First-principles data

Compound; Symmetry; Method; Magnetization M [μB/atom]
CoThI6; R-3; r²SCAN+U+rVV10; 0.0